Simulation summary

DD-r2SCAN + one-dimensional multiphonon theory with HSE06 coupling run on wurtzite ZnO (P63mc), Au on Zn's site, net spin 1 μB at charge 0 and 0 μB at charge -1 (remark: from an extrapolated curve; other routes probably dominate; depends on where the coupling is taken; such values missed their lab check badly, and real capture can be far faster) finished: direct nonradiative multiphonon hole capture cross section at room temperature, initial charge state -1 = 1.2e-18 cm²